DFT results

tetragonal Ni6PtFe7 (P4/mmm) by MACE-MPA-0 (machine-learned potential) → incompressibility 178 GPa
monoclinic TaRb2F2Br4 (C2/m) by GGA-PBEsol → incompressibility 10 GPa